NiAl₇ (#187) by DFT-PBEsol => V/N 15.3 Å³ per atom
BaHfZn2 (P4/mmm), +2% uniaxial strain along [110] by DFT-PBEsol => wavenumber of the lowest-lying optical phonon at the Brillouin zone centre (negative if imaginary) 63.58 1/cm
zinc metasilicate (#44), (100) biaxial strain, ε = +1.2% by DFT-PBEsol => effective mass of electrons 0.32 m_e
VFe₅Co₄ (#123) by DFT-PBE (remark: doubtful) => magnetization M 1.36 μ_B/atom